DFT results

Calculations on MgCd6Se3Te4 in R3m with r²SCAN yield an a-axis length of 4.500 Å and a unit-cell parameter c of 76.99 Å.
Calculations on As-site Sn (4-fold site) in Ba3PAs in #65 (1 in every 6 substituted) with r²SCAN yield an a-axis length of 10.87 Å, a lattice constant b of 16.03 Å, a unit-cell parameter c of 4.542 Å, a mean distance between the dopant and its 4 nearest neighbours of 3.435 Å and a ΔV/V (per-atom volumes) of 1.359 %.
With r²SCAN, we obtain for Ti-site Mo (site 5 of 5) in HfTi5NbN7 in #44 (doped with 20% molybdenum) an a-axis length of 3.037 Å, a lattice constant b of 4.356 Å, a unit-cell parameter c of 21.36 Å, a mean distance between the dopant and its 6 nearest neighbours of 2.179 Å and a ΔV/V (per-atom volumes) of 0.807 %.
Calculations on O-site F in pyrite iridium dioxide (1 in every 16 substituted) with r²SCAN yield an a-axis length of 4.918 Å, a mean distance between the dopant and its 3 nearest neighbours of 2.088 Å and a ΔV/V (per-atom volumes) of 0.972 %.
Calculations on Ge-site Pb (site 3 of 3) in Rh4Ge3Si in #6 (1 in every 12 substituted) with r²SCAN yield an a-axis length of 5.659 Å, a lattice constant b of 3.315 Å, a unit-cell parameter c of 6.434 Å, a mean distance between the dopant and its 8 nearest neighbours of 2.780 Å and a ΔV/V (per-atom volumes) of 2.531 %.
With r²SCAN, we obtain for S-site Se (next to 1 Cu and 2 Pt) in lisiguangite (CuPtBiS3) (1 in every 24 substituted) an a-axis length of 4.958 Å, a lattice constant b of 7.761 Å, a unit-cell parameter c of 12.68 Å, a mean distance between the dopant and its 3 nearest neighbours of 2.438 Å and a ΔV/V (per-atom volumes) of 0.507 %.
With HSE, we obtain for Se-site Te (site 2 of 5) in a sheet of W2Mo3Se10 (1 in every 20 substituted) an a-axis length of 3.294 Å, a lattice constant b of 28.53 Å, a vertical height h between the lowest and highest atoms of 3.586 Å, a mean distance between the dopant and its 3 nearest neighbours of 2.694 Å and a relative variation of the area per atom of 0.615 %.
With r²SCAN, we obtain for Zn substituting for Cd (site 2 of 7) in MgCd7S4Se4 in P1 (1 in 14) an a-axis length of 4.213 Å, a lattice constant b of 8.041 Å, a unit-cell parameter c of 13.09 Å, a mean distance between the dopant and its 4 nearest neighbours of 2.407 Å and a ΔV/V (per-atom volumes) of -1.551 %.
With r²SCAN, we obtain for GaAl4AsSb4 in #160 an a-axis length of 4.303 Å and a unit-cell parameter c of 52.64 Å.
Calculations on Al-site Mg (site 2 of 4) in InAl4PAs4 in #44 (1 in every 20 substituted) with r²SCAN yield an a-axis length of 4.041 Å, a lattice constant b of 4.053 Å, a unit-cell parameter c of 28.74 Å, a mean distance between the dopant and its 4 nearest neighbours of 2.569 Å and a ΔV/V (per-atom volumes) of 0.607 %.
With r²SCAN, we obtain for NiCu2Al2 in #166 an a-axis length of 2.680 Å and a unit-cell parameter c of 30.84 Å.
Calculations on Se-site I (site 5 of 6) in Cd3Hg2ZnSe6 in #6 (1 in every 12 substituted) with r²SCAN yield an a-axis length of 7.501 Å, a lattice constant b of 4.317 Å, a unit-cell parameter c of 10.74 Å, a mean distance between the dopant and its 4 nearest neighbours of 3.055 Å and a ΔV/V (per-atom volumes) of 3.704 %.
Calculations on Ba-site Rb (12-fold site) in Ba2CaAu in #160 (doped with 7.14% rubidium) with r²SCAN yield an a-axis length of 4.538 Å, a unit-cell parameter c of 32.60 Å, a mean distance between the dopant and its 12 nearest neighbours of 4.605 Å and a ΔV/V (per-atom volumes) of 1.143 %.
With r²SCAN, we obtain for Se substituting for P in Rh4SiP in R-3m (1 in 4) an a-axis length of 3.940 Å, a unit-cell parameter c of 19.23 Å, a mean distance between the dopant and its 8 nearest neighbours of 2.437 Å and a ΔV/V (per-atom volumes) of 1.448 %.
With r²SCAN, we obtain for Pt-site Co in fluorite-type PtSn2 (1 in every 8 substituted) an a-axis length of 6.433 Å, a mean distance between the dopant and its 8 nearest neighbours of 2.701 Å and a ΔV/V (per-atom volumes) of -2.189 %.
Calculations on Hf-site Ta (site 4 of 4) in Hf7C3 in #166 (1 in every 28 substituted) with r²SCAN yield an a-axis length of 3.246 Å, a unit-cell parameter c of 54.91 Å, a mean distance between the dopant and its 3 nearest neighbours of 2.196 Å and a ΔV/V (per-atom volumes) of -0.626 %.
With r²SCAN, we obtain for Si substituting for Al (next to 8 Ir) in Ir4PtAl5 in P4/mmm (1 in 20) an a-axis length of 2.913 Å, a unit-cell parameter c of 16.07 Å, a mean distance between the dopant and its 8 nearest neighbours of 2.543 Å and a ΔV/V (per-atom volumes) of -0.081 %.
Calculations on MnFeAl2 in #225 with GGA-PBEsol yield an a-axis length of 5.769 Å, a mass per unit volume of 5.699 g/cm^3, an average nearest-neighbor distance of 2.498 Å and a separation of the closest pair of atoms of 2.498 Å.
Calculations on Si8Ge3Sn5 in #1 with r²SCAN yield an a-axis length of 4.126 Å, a lattice constant b of 9.224 Å and a unit-cell parameter c of 10.88 Å.
With r²SCAN, we obtain for HfMoGe in Pnma an a-axis length of 6.984 Å, a lattice constant b of 3.529 Å, a unit-cell parameter c of 8.312 Å, a mass per unit volume of 11.25 g/cm^3, an average nearest-neighbor distance of 2.624 Å and a separation of the closest pair of atoms of 2.561 Å.
With r²SCAN, we obtain for Zn-site Ga in HgZnTe2 in #186 (1 in every 8 substituted) an a-axis length of 4.506 Å and a ΔV/V (per-atom volumes) of 1.216 %.
With GGA-PBEsol, we obtain for Hf-site Mo (next to 1 Hf, 12 Mn and 3 Nb) in Hf3NbMn8 in #156 (1 in every 9 substituted) an a-axis length of 4.798 Å, a unit-cell parameter c of 7.928 Å, a mean distance between the dopant and its 16 nearest neighbours of 2.817 Å and a ΔV/V (per-atom volumes) of -1.168 %.
Calculations on Al-site Sn (next to 6 Al and 6 Cr) in HfCrAlC in #187 (1 in every 8 substituted) with r²SCAN yield an a-axis length of 3.125 Å, a unit-cell parameter c of 13.61 Å, a mean distance between the dopant and its 12 nearest neighbours of 2.978 Å and a ΔV/V (per-atom volumes) of 1.313 %.
Calculations on Ga4Al2N5P in #146 with r²SCAN yield an a-axis length of 5.666 Å and a unit-cell parameter c of 15.96 Å.
Calculations on La6PtSe5 in C2/m with r²SCAN yield an a-axis length of 7.509 Å, a lattice constant b of 12.97 Å and a unit-cell parameter c of 7.487 Å.
With r²SCAN, we obtain for Au-site Cd in BaAuCu in #187 (1 in every 8 substituted) an a-axis length of 4.546 Å, a unit-cell parameter c of 4.506 Å, a mean distance between the dopant and its 3 nearest neighbours of 2.659 Å and a ΔV/V (per-atom volumes) of 1.329 %.
Calculations on VZrCN in #166 with GGA-PBEsol yield an a-axis length of 3.091 Å and a unit-cell parameter c of 30.16 Å.
With r²SCAN, we obtain for Y3Ag2Si4 in #12 an a-axis length of 10.75 Å, a lattice constant b of 4.227 Å and a unit-cell parameter c of 8.218 Å.
Calculations on Y8Si3Te3Se in R-3m with r²SCAN yield an a-axis length of 8.375 Å and a unit-cell parameter c of 20.91 Å.
With r²SCAN, we obtain for CuMn4GaSe8 in #119 an a-axis length of 7.504 Å and a unit-cell parameter c of 10.61 Å.
Calculations on ZrCoNi6 in #123 with GGA-PBEsol yield an a-axis length of 5.093 Å, a unit-cell parameter c of 3.562 Å, a mass per unit volume of 9.029 g/cm^3, an average nearest-neighbor distance of 2.461 Å and an average distance between Zr and its 12 nearest neighbours of 2.586 Å.
With r2SCAN+D3(BJ), we obtain for Sn-site Pb in TaSn2S4Se2 in #164 (1 in every 8 substituted) an a-axis length of 3.630 Å, a unit-cell parameter c of 18.12 Å, a mean distance between the dopant and its 6 nearest neighbours of 2.689 Å and a ΔV/V (per-atom volumes) of 0.631 %.